LiZn2GaO4 (I-42m), temperature: 300, grain: 20 | r2SCAN meta-GGA | lattice contribution to the c-axis thermal conductivity at room temperature from Boltzmann transport theory at the r2SCAN level: 28.56 W/m-K